DFT results

When the gas-phase reaction ZnMe(OEt) → ZnMe(OH) + C2H4 is calculated with r2SCAN-D4//PBE0-D3(BJ) (remark: not checked against measurements), the one-step enthalpy of the transition state relative to the reactants at 298 K is 238.3 kJ/mol. When the gas-phase reaction Mg(OiPr)2 + H2O → Mg(OH)(OiPr) + iPrOH is calculated with r2SCAN-D4//PBE0-D3(BJ) (remark: not checked against measurements; the saddle lies below the separated products; the reactants first form a complex; the barrier from the reactants' complex may be much higher), the ΔH‡ (298 K), one step, relative to separated reactants is -93.8 kJ/mol. We ran r2SCAN-D4//ωB97X-D3(BJ) on the homogeneous gas reaction in which MoO2Br2 and AlH3 swap ligands to yield MoH(O)2Br and AlH2Br (remark: not checked against measurements; the saddle lies below the separated products) and found that its activation enthalpy at 298 K relative to the separated reactants on the singlet surface is -65.9 kJ/mol. When the homogeneous gas reaction in which RuF5 and SiH2Cl2 swap ligands to yield RuHF4 and SiHCl2F is calculated with PBE0-D3(BJ)//ωB97X-D3(BJ) (remark: not checked against measurements), the ΔH‡(298 K) from separated reactants on the quartet surface is -51.9 kJ/mol. When the homogeneous gas reaction in which TaBr5 and SiH2Cl2 swap ligands to yield TaHBr4 and SiHBrCl2 is calculated with ωB97M-V//ωB97X-D3(BJ) (remark: not checked against measurements), the activation enthalpy at 298 K relative to the separated reactants on the singlet surface is 63.9 kJ/mol. When the oxidative addition Ir(acac)(CO)2 (g) + CH3OH (g) → IrH(CH3O)(acac)(CO)2 (g) (acac: acetylacetonate) is calculated with r2SCAN-D4//ωB97X-D3(BJ) (remark: the same calculation in ωB97M-V missed its lab check on activation energies), the activation enthalpy at 298 K relative to the separated reactants on the singlet surface is 142.0 kJ/mol. When the gas-phase silylation SiF4 + Si2H6 → SiH3SiF3 + SiH3F is calculated with PW6B95-D3(BJ)//ωB97X-D3(BJ) (remark: not checked against measurements), the activation enthalpy at 298 K relative to the separated reactants on the singlet surface is 218.0 kJ/mol. When the gas-phase reaction H2O + Si(OCH3)(OSiH3)3 → Si(OH)(OSiH3)3 + CH3OH (second reactant: a molecular model of a methoxy group; surface modeled: silica) is calculated with PBE0-D3(BJ)//ωB97X-D3(BJ) (remark: not checked against measurements), the activation enthalpy at 298 K relative to the separated reactants on the singlet surface is 274.1 kJ/mol. When the gas-phase ligand exchange HfCl4 + SiH2I2 → HfCl3I + SiH2ClI is calculated with PW6B95-D3(BJ)//ωB97X-D3(BJ) (remark: not checked against measurements), the activation enthalpy at 298 K relative to the separated reactants on the singlet surface is 69.3 kJ/mol. When the gas-phase reaction HfCp(OtBu)3 → HfCp(OH)(OtBu)2 + Me2C=CH2 is calculated with r2SCAN-D4//PBE0-D3(BJ) (remark: not checked against measurements), the one-step enthalpy of the transition state relative to the reactants at 298 K is 222.8 kJ/mol. We ran PW6B95-D3(BJ)//ωB97X-D3(BJ) on the gas-phase reaction Si(CH3)3(N(CH3)2) + SiH(OSiH3)3 → SiH(CH3)3 + Si(OSiH3)3(N(CH3)2) (second reactant: a molecular model of a hydride; surface modeled: silica) (remark: not checked against measurements) and found that its activation enthalpy at 298 K relative to the separated reactants on the singlet surface is 88.6 kJ/mol. We ran ωB97M-V//PBE0-D3(BJ) on the gas-phase reaction Ru(EtCp)2 + H2 → Ru(EtCp)H + EtCpH (remark: not checked against measurements; the saddle lies below the separated products; oxidative addition wasn't searched) and found that its ΔH‡ (298 K), one step, relative to separated reactants is 288.4 kJ/mol, its Δ‡G (one step, 298 K, 1 bar, from separated reactants) is 318 kJ/mol, its Δ‡G (one step, 500 K, 1 bar, from separated reactants) is 339 kJ/mol and its Δ‡G (one step, 700 K, 1 bar, from separated reactants) is 361 kJ/mol.